Calculated properties

At the PET-OMat-S (machine-learned potential) level, LaAgAu3 [Imm2] shows a shear modulus (VRH average) of 14.25 GPa, a Hill-averaged Young's modulus of 40.49 GPa, a Γ-point frequency of the computational cell's topmost phonon branch of 169.4 cm^-1, a Poisson's ratio (Voigt–Reuss–Hill average) of 0.421, an aggregate compressional wave velocity VP of 2.890 km/s and a transverse elastic wave velocity in the polycrystal of 1.066 km/s.